Calculated properties

DFT (PBEsol) predicts that B2 MgTl has a calculated density of 8.01 g/cm^3 and a N(EF) of 0.38 per eV per atom.